Simulation summary

amorphous InGaZnO4 (a-InGaZnO4), O atom (bonded to 1 Ga and 2 Zn; to 1 In, 1 Ga and 2 Zn without the defect; 3.81 Å from the defect) at interstitial H (charge -1; as a hydroxyl; nearest metals Ga at 2.3 Å, In at 2.8 Å, In at 2.9 Å, In at 3.2 Å and In at 3.3 Å) | r²SCAN (remark: not checked against measurements; a learned potential made the glass; it may ionize in a larger cell; metals trap two of the electrons, and in HSE06 such forms are almost never as stable as charge +1; without the cell's charged background, about 0.2 eV higher per unit of positive charge; with the core hole its sign may differ) | initial-state ΔBE(O 1s) vs. the O mean in the defect-free film -0.12 eV | O 1s BE shift (initial state only, same atom, defective minus pristine) -1.25 eV